Simulation summary

PBEsol+U predicts that scheelite-type sodium perrhenate has an electron effective mass of 2.92 m_e.
PET-MAD-S 1.6 (machine-learned potential) gives Sn3SSe2 in P-3m1 a volume per atom of 26.5 Å³ per atom.
SevenNet-l3i5 (machine-learned potential) predicts that Mg3ZrSn2O9 in P-3m1 has an E_f of -1.90 eV atom⁻¹.
PBE predicts that orthorhombic NbO8Ti3 in C222 (sheared by +3% between the [100] and [010] axes) has a maximum site-projected spin moment of 0.163 μB, an elastic strain energy of 1.422 meV per atom and a stress in shear of 1.242 GPa.
PBE gives tetragonal LaNbO6Sr2 in P4/mmm a ρ_calc of 5.072 g/cm^3, a mean nearest-neighbour distance of 2.271 Å, a lattice constant a of 4.356 Å, a cell length c of 8.679 Å and an average La-site bond length (6 nearest neighbors) of 2.265 Å.
PBEsol predicts that tetragonal BaHf4O12PbSr2 in I4/mmm (+0.5% equibiaxial strain in (001)) has an electron effective mass of 0.76 m_e.
PBE predicts that monoclinic GeO4Si in C2/m has an electron effective mass of 0.36 m_e.
PBEsol predicts that MgHgTe2 in R3m has a calculated Eg (direct) of 0.244 eV.
PBE predicts that orthorhombic AsIn3Sb2 in Imm2 has a volume per atom of 34.1 Å³ per atom.
LDA predicts that hexagonal AlInP2Ti4 in P-6m2 has an electronic density of states near the Fermi level (within about 0.2 eV) of 0.452 states/eV per atom.
LDA gives cubic Ag4ScZn3 in Im-3m a total density of states (TDOS) at EF of 0.508 states/eV per atom.
PBE+U gives monoclinic FeLi2O8S2 in P2_1/c a volume per atom of 12.3 Å³ per atom.